Calculated properties

* Tl$_{2}$Fe$_{3}$S$_{4}$ (Ibam), (110) face, terminated by Tl over 2 S: r2SCAN work function 4.18 eV